DFT results

r²SCAN+rVV10 on rescaled r²SCAN geometries gives migration of the P interstitial in NiSi [Pnma, no. 62] (resting state: P_Ni + kicked-out Ni) (remark: not checked against measurements; reaching this path from the most stable site may cost more) a migration barrier for diffusion along [010] (without zero-point energy) of 1.60 eV and a migration barrier for diffusion along [010] (with zero-point energy from r2SCAN) of 1.59 eV.
PBEsol gives a random distribution of Ta on the Hf sublattice of HfN [Fm-3m, no. 225] (c = 2.9/100 per lattice site, or 6% relative to Hf sites only) a density of 14.2 g/cm³ and a volume change from the perfect crystal with as many sites (uncertain by 0.5 points or more) of -0.5 %.
ωB97X-D3(BJ) predicts that the transition state of the gas-phase oxygen transfer WO3 + CO → WO2 + CO2 (singlet pathway, elementary step 1 of 2) has a magnitude of the imaginary frequency of 370 cm-1, a W-C distance (additional bond between the two reactants) of 2.08 Å, a W-C Mayer bond order (additional bond between the two reactants) of 0.83 and a total Hirshfeld charge on the first reactant's atoms of -0.06 e.
r2SCAN gives a substitutional Mg impurity at the Hf site neighboring a substitutional F impurity at the O site (MgHf–FO) in m-HfO2 (charge -1, on the O site with 3 Hf at 2.04 to 2.14 Å, atom: F with 2 Hf at 2.13 to 2.23 Å, 1 Mg at 2.19 Å and 4 O at 2.54 to 2.77 Å, part of the defect) a Bader charge of F (ground state) of -0.81 e.